DFT results

crystal  symmetry  system  method  Seebeck coefficient (1e+18 cm⁻³ doping, 300 K) [uV/K]  Seebeck coefficient (1e+19 cm⁻³ doping, 300 K) [uV/K]  Seebeck coefficient (1e+20 cm⁻³ doping, 300 K) [uV/K]  Seebeck coefficient (1e+21 cm⁻³ doping, 300 K) [uV/K]
ScB3O6  C2  holes  r2SCAN + spin-orbit coupling  610  412  221  72